First-principles data

SrTiO<sub>3</sub> (perovskite, 8 f.u. cell, 3 Y in place of Sr, 3 Al in place of Ti), one quasi-random cell, stress-free
functional: DFT-PBEsol
remark: not checked against measurements
formation energy relative to 0.625 perovskite SrTiO<sub>3</sub> + 0.375 perovskite YAlO<sub>3</sub>: 171.9 meV per formula unit